{"formula": "Ru-doped 2H-WS2 (P63/mmc) with 4.17% of W sites substituted (7.7×10²⁰ cm⁻³)", "case": "no SOC, bulk layered, periodic neutral dopants at the undoped r2SCAN+rVV10 lattice constants, mm2 site", "xc": "r2SCAN on r2SCAN+rVV10 geometries", "remark": "not checked against measurements; another form is close in energy, and other methods may prefer it; the valence band edge is ill-defined", "energy shift upon doping of the lowest component of the split valence band maximum [eV]": -0.149, "Bloch spectral weight of the lowest level of the split VBM [%]": 71, "shift caused by doping in the second lowest of the levels split from the top of the valence band [eV]": 0.219, "weight of the second-lowest split VBM level in the spectral function [%]": 23}
{"formula": "Br-doped 2H-MoTe2 (P63/mmc) with 2.08% of Te sites substituted (5.4×10²⁰ cm⁻³)", "case": "no SOC, bulk layered, periodic neutral dopants at the undoped r2SCAN+rVV10 lattice constants, m site", "xc": "LAK on r2SCAN+rVV10 geometries", "remark": "not checked against measurements; another form is close in energy, and other methods may prefer it", "shift of the lowest minority-spin VBM-derived level upon doping [eV]": -0.028, "spectral weight of the lowest minority-spin level formed by the splitting of the top of the valence band [%]": 68, "dopant-induced shift ΔE of the second-lowest sublevel of the minority-spin valence-band edge [eV]": 0.022, "host VBM character of the second-lowest VBM-derived minority-spin level [%]": 27}
{"formula": "In2O3:P (Ia-3, 6.25% of In sites, [P] = 1.9×10²¹ cm⁻³)", "case": "neutral dopants periodically arranged on sites of symmetry 2 with 6-fold oxygen coordination, undoped lattice constants from r2SCAN, SOC omitted", "xc": "HSE06 on r2SCAN geometries", "remark": "not checked against measurements; the host is distorted throughout the cell; its carriers just fill a band of the ordered array, and might be free in a random alloy", "energy shift upon doping of the lowest component of the split valence band maximum [eV]": -0.410, "Bloch spectral weight of the lowest level of the split VBM [%]": 23, "shift caused by doping in the second lowest of the levels split from the top of the valence band [eV]": -0.186, "weight of the second-lowest split VBM level in the spectral function [%]": 9, "energy shift with doping of the third-lowest level split from the valence band edge [eV]": -0.058, "third-lowest split VB-edge level spectral weight [%]": 18}
{"formula": "InGaZnO4 (R3m) with I on 6.25% of the O sites (3.1×10²¹ cm⁻³)", "case": "crystal with Ga and Zn in separate layers, periodic array of neutral dopants, site beside 1 Ga and 3 Zn, at the undoped r2SCAN lattice, no spin-orbit coupling", "xc": "DFT-r2SCAN", "remark": "not checked against measurements; the structure may be peculiar to so small a cell; its carriers are neither clearly free nor bound; the valence band edge is ill-defined", "energy shift upon doping of the lowest component of the split valence band maximum [eV]": -0.525, "Bloch spectral weight of the lowest level of the split VBM [%]": 20, "shift caused by doping in the second lowest of the levels split from the top of the valence band [eV]": 0.074, "weight of the second-lowest split VBM level in the spectral function [%]": 34}
{"formula": "Pmc21 MgZnO2 doped with 2.6×10^21 cm^-3 Sn on Mg sites (12.5% substitution)", "case": "ordered-alloy model without spin-orbit coupling, periodic arrangement of neutral dopant atoms, undoped bulk r2SCAN cell dimensions", "xc": "LAK on r2SCAN geometries", "remark": "not checked against measurements; the host is distorted throughout the cell", "energy shift upon doping of the lowest component of the split valence band maximum [eV]": -0.266, "Bloch spectral weight of the lowest level of the split VBM [%]": 39, "shift caused by doping in the second lowest of the levels split from the top of the valence band [eV]": 0.119, "weight of the second-lowest split VBM level in the spectral function [%]": 42}
{"formula": "4H-SiC (P63mc) with In on 1.56% of the Si sites (7.6×10²⁰ cm⁻³)", "case": "periodic array of neutral dopants, site beside 4 C (hexagonal), at the undoped r2SCAN lattice, site symmetry 3m, no spin-orbit coupling", "xc": "DFT-r2SCAN", "remark": "not checked against measurements; another form is close in energy, and other methods may prefer it; its carriers are neither clearly free nor bound; the valence band edge is ill-defined", "shift of the lowest minority-spin VBM-derived level upon doping [eV]": -0.195, "spectral weight of the lowest minority-spin level formed by the splitting of the top of the valence band [%]": 40, "dopant-induced shift ΔE of the second-lowest sublevel of the minority-spin valence-band edge [eV]": 0.178, "host VBM character of the second-lowest VBM-derived minority-spin level [%]": 57}
{"formula": "Zr-doped 2H-MoTe2 (P63/mmc) with 4.17% of Mo sites substituted (5.4×10²⁰ cm⁻³)", "case": "no SOC, bulk layered, periodic neutral dopants at the undoped r2SCAN+rVV10 lattice constants, mm2 site", "xc": "r2SCAN on r2SCAN+rVV10 geometries", "remark": "not checked against measurements; another form is close in energy, and other methods may prefer it; its carriers are neither clearly free nor bound; the valence band edge is ill-defined", "shift of the lowest minority-spin VBM-derived level upon doping [eV]": -0.320, "spectral weight of the lowest minority-spin level formed by the splitting of the top of the valence band [%]": 15, "dopant-induced shift ΔE of the second-lowest sublevel of the minority-spin valence-band edge [eV]": 0.019, "host VBM character of the second-lowest VBM-derived minority-spin level [%]": 25, "doping-induced shift of the third-lowest split valence-band-edge level in the minority-spin channel [eV]": 0.226, "minority-spin spectral-weight fraction of the third-lowest VBM-derived level [%]": 52}
{"formula": "β-phase Ga2O3 (C2/m) at a doping level of 1.6×10²¹ cm⁻³ (Pb substituting for 4.17% of the Ga atoms)", "case": "ordered array of neutral impurities, 6 nearest-neighbor O, pure host's r2SCAN lattice, local symmetry Cs, spin-orbit coupling neglected", "xc": "DFT-r2SCAN", "remark": "not checked against measurements; another form is close in energy, and other methods may prefer it; its carriers are neither clearly free nor bound", "shift of the lowest minority-spin VBM-derived level upon doping [eV]": -0.045, "spectral weight of the lowest minority-spin level formed by the splitting of the top of the valence band [%]": 11, "dopant-induced shift ΔE of the second-lowest sublevel of the minority-spin valence-band edge [eV]": 0.015, "host VBM character of the second-lowest VBM-derived minority-spin level [%]": 76}
{"formula": "α-Ga2O3 (R-3c) doped with Ce on 6.25% of the Ga sites (2.6×10²¹ cm⁻³)", "case": "periodically repeated neutral dopants, lattice constants fixed at the undoped r2SCAN values, no SOC", "xc": "TASK on r2SCAN geometries", "remark": "not checked against measurements; dopant states pin the Fermi level, so the carrier count is an estimate; the valence band edge is ill-defined", "ΔE_VBM (doped − undoped, lowest sublevel, maj. spin) [eV]": -0.085, "spectral weight w of the lowest-lying sublevel of the majority-spin valence-band edge [%]": 46, "shift of the second-lowest majority-spin VBM-derived level upon doping [eV]": 0.004, "majority-spin spectral weight of the second-lowest level of the split valence band edge [%]": 32}